First-principles data

Q: What does HSE06 give for an In-on-Hf substitution (site 2 of 2) in barium hafnium sulfide Ba₄Hf₃S₁₀ in I4/mmm (1 in 6) (remark: doubtful)?
A: The net spin magnetic moment per cell is 0.499 μB and the largest local magnetic moment (spin contribution) is 0.056 μB.

Q: What does HSE06 give for a neutral Li interstitial in Sr2TiCrO6 in Fm-3m (40-atom cell)?
A: The net spin magnetic moment per cell is 9 μB.